Ta3W2Mo3 (No. 71), (010) surface plane, 4.5 Å thin film / r2SCAN / mean nearest-neighbor separation: 2.628 Å / slab thickness between the outermost nuclei: 2.345 Å / min. internuclear distance: 2.498 Å
Fr2GeAs2 (Ibam) / PBEsol (remark: without LO-TO splitting) / maximum zone-center phonon frequency (no LO-TO splitting): 261 1/cm
SrMg2In6 (No. 71), (100) surface plane, 6.7 Å thin film / MACE-MPA-0 (machine-learned potential) (remark: doubtful: the cells may differ in a second way, such as a distortion that only some of them made, so their differences needn't come from the stated change) / surface energy per unit area: 0.51 J/m²
In2Ga2PSb3 (P3m1), (11-20) surface, 8.7 Å film / PBEsol / IP: 4.86 eV
Sc7As2Te2 (No. 44), neutral Te self-interstitial, 33-atom cell, chemical potentials of the pure elements / r²SCAN+SOC (remark: doubtful: it includes the strain energy of another functional's geometry) / energy of formation: -0.09 eV
Hf3Zr2Se10, sheet / HSEsol / IP: 6.04 eV
gamma′-TaCo3, Na atom occupying a Ta lattice site, 1 in every 8 substituted / r2SCAN (remark: doubtful) / substitutional energy: 5.00 eV
AlZn5SeTe5 (No. 39), middle pair / r²SCAN+D4 (remark: doubtful) / defect–defect interaction energy (negative if attractive): 0.047 eV